Formula	Symmetry	Method	Calculated electronic band gap [eV]
Tl3AgMg2F9	C2/m	HSE06	1.5
Sc2PtGe2	C2/m	r2SCAN	0.0
Zr2NS	P63/mmc	HSE06	0.0
TlOsTaO6	Cm	r2SCAN	0.2
AuPaCl6	P-1	HSE06	3.2
Cr2SnGeO8	C2/m	HSE06	1.8
Pd8InSb2	Cm	r2SCAN	0.0
Sc4Pd2AgIn	R-3m	r2SCAN	0.0
RaCaFe4O8	P-31m	r2SCAN+U	3.6
K2PtTe3O12	R-3m	HSE06	2.8
Ni5GaAs	P4/mmm	HSE06	0.0
Ce2PuTaN5	Cmc21	HSE06	0.8
Sr2NF	Fd-3m	HSE06	2.5
C14H12F2N4O4	Cc	HSE06	4.5
Ca5As3F	I4/mcm	HSE06	1.5
YCoSi3	I4mm	r2SCAN	0.0
NaZnUN3	P21/m	r2SCAN	1.1
AlB12C2	Cm	HSE06	0.8
K5CmMo4O16	P2/m	HSE06	5.0
C7H9ClO3	P21	HSE06	4.4
Na2AgF4	P21/c	HSE06	3.1
InZrTe	I4/mmm	HSE06	0.0
Rb3La2YO6	C2/m	HSE06	4.8
CoRhSb2	P-3m1	HSE06	0.0
Ba5Ga2N4	Cmce	HSE06	0.0
Ra2UZrO6	Fm-3m	HSE06	2.3
MnGaAl2	I4/mmm	r2SCAN	0.0
Sr10MgRu4O20	I4/m	HSE06	1.1
Rb2(SH)I	P21/m	HSE06	4.5
CuVS3	Pnma	HSE06	0.7
Ag3Bi3NpS8	R-3m	HSE06	1.1
Ba4Nb4O11	Cmmm	HSE06	0.0